First-principles data

formula & space group & system & method & calculated energy gap [eV] \\
\hline
trigonal MnRh$_{3}$Ga$_{2}$(11$\bar{2}$0) slab & P$\bar{3}$m1 & 6.3 Å film & r2SCAN & 0.00 \\
monoclinic InGa$_{2}$Te$_{3}$ & C2/m & nanosheet, 2 layers & r2SCAN+D3(BJ) & 1.52 \\